First-principles data

With r²SCAN, we obtain for Mg4NbRh5 [P4/m] a bandwidth of hyperbolic dispersion of 0.00 eV, a chroma in the L*a*b* color space of 0.0, a L* of 78, a CIELAB red–green component of 0.00, a CIE 1976 colour parameter b* of 0.0 and a minimum principal-axis plasma energy ħω_p,min of 4.17 eV.
With r²SCAN, we obtain for BaMg$_{4}$Cd$_{2}$ [P4$_{2}$/mnm] a bandwidth of hyperbolic dispersion of 0.00 eV, a chroma in the L*a*b* color space of 1, a L* of 89, a CIELAB red–green component of 1, a CIE 1976 colour parameter b* of 1 and a minimum principal-axis plasma energy ħω_p,min of 4.01 eV.
With r²SCAN, we obtain for NiRh$_{3}$Si$_{8}$ [Pm$\bar{3}$m] a bandwidth of hyperbolic dispersion of 0.00 eV, a chroma in the L*a*b* color space of 9, a L* of 72, a CIELAB red–green component of 6, a CIE 1976 colour parameter b* of 7 and a minimum principal-axis plasma energy ħω_p,min of 4.27 eV.
With r²SCAN, we obtain for Hf$_{4}$CN$_{3}$ [P6$_{3}$mc] a bandwidth of hyperbolic dispersion of 0.00 eV, a chroma in the L*a*b* color space of 20, a L* of 78, a CIELAB red–green component of 10, a CIE 1976 colour parameter b* of 18 and a minimum principal-axis plasma energy ħω_p,min of 3.62 eV.
With r2SCAN+rVV10, we obtain for ZnHf$_{4}$S$_{8}$ [F$\bar{4}$3m] a bandwidth of hyperbolic dispersion of 0.00 eV, a chroma in the L*a*b* color space of 15, a L* of 52, a CIELAB red–green component of -2, a CIE 1976 colour parameter b* of -15 and a minimum principal-axis plasma energy ħω_p,min of 3.28 eV.
Calculations on ordered Cd$_{0.5}$Zn$_{0.5}$Ga [P4$_{2}$/mnm] with r²SCAN yield a bandwidth of hyperbolic dispersion of 0.00 eV, a chroma in the L*a*b* color space of 2, a L* of 90, a CIELAB red–green component of 0.00, a CIE 1976 colour parameter b* of -2 and a minimum principal-axis plasma energy ħω_p,min of 4.65 eV.
With r2SCAN+D4, we obtain for Sb$_{4}$As$_{2}$Te$_{3}$ [P$\bar{3}$m1] a bandwidth of hyperbolic dispersion of 0.00 eV, a chroma in the L*a*b* color space of 2, a L* of 92, a CIELAB red–green component of -1, a CIE 1976 colour parameter b* of -2 and a solar absorptance α$_{s}$ (flat surface) of 22 %.
With r²SCAN, we obtain for Ca$_{4}$TlPb$_{3}$ [Im$\bar{3}$m] a bandwidth of hyperbolic dispersion of 0.00 eV, a chroma in the L*a*b* color space of 26, a L* of 85, a CIELAB red–green component of 2, a CIE 1976 colour parameter b* of 26 and a minimum principal-axis plasma energy ħω_p,min of 6.37 eV.
Calculations on Ta$_{3}$S$_{4}$ [P6$_{3}$/m] with r²SCAN yield a bandwidth of hyperbolic dispersion of 0.08 eV, a chroma in the L*a*b* color space of 1, a L* of 71, a CIELAB red–green component of 0.00, a CIE 1976 colour parameter b* of 1 and a minimum principal-axis plasma energy ħω_p,min of 0.97 eV.
With r²SCAN, we obtain for LaY$_{3}$NiTe$_{4}$ [R3m] a bandwidth of hyperbolic dispersion of 0.00 eV, a chroma in the L*a*b* color space of 6, a L* of 61, a CIELAB red–green component of -6, a CIE 1976 colour parameter b* of -1 and a minimum principal-axis plasma energy ħω_p,min of 4.79 eV.
With r²SCAN, we obtain for Ta$_{3}$Zn$_{2}$Al$_{10}$ [C2/m] a bandwidth of hyperbolic dispersion of 0.00 eV, a chroma in the L*a*b* color space of 3, a L* of 81, a CIELAB red–green component of -1, a CIE 1976 colour parameter b* of -3 and a minimum principal-axis plasma energy ħω_p,min of 2.35 eV.
With r2SCAN+rVV10, we obtain for SrCu$_{2}$Se$_{6}$ [Pnnm] a bandwidth of hyperbolic dispersion of 0.53 eV, a chroma in the L*a*b* color space of 5, a L* of 58, a CIELAB red–green component of 5, a CIE 1976 colour parameter b* of -1 and a minimum principal-axis plasma energy ħω_p,min of 0.66 eV.
Calculations on Rh$_{2}$Ir [I4$_{1}$/amd] with r²SCAN yield a bandwidth of hyperbolic dispersion of 0.00 eV, a chroma in the L*a*b* color space of 3, a L* of 92, a CIELAB red–green component of -1, a CIE 1976 colour parameter b* of 2 and a minimum principal-axis plasma energy ħω_p,min of 8.14 eV.
With r²SCAN, we obtain for SrMg$_{3}$Hg$_{2}$ [P6/mmm] a bandwidth of hyperbolic dispersion of 0.00 eV, a chroma in the L*a*b* color space of 7, a L* of 87, a CIELAB red–green component of 0.00, a CIE 1976 colour parameter b* of 7 and a minimum principal-axis plasma energy ħω_p,min of 4.88 eV.
With r²SCAN, we obtain for In4SbTe3 [Pm-3m] a bandwidth of hyperbolic dispersion of 0.00 eV, a chroma in the L*a*b* color space of 9, a L* of 76, a CIELAB red–green component of 3, a CIE 1976 colour parameter b* of -9 and a minimum principal-axis plasma energy ħω_p,min of 6.12 eV.
With r²SCAN, we obtain for CaBiTiNbO6 [R3] a bandwidth of hyperbolic dispersion of 0.00 eV, a chroma in the L*a*b* color space of 3, a L* of 49, a CIELAB red–green component of 3, a CIE 1976 colour parameter b* of 1 and a minimum principal-axis plasma energy ħω_p,min of 2.22 eV.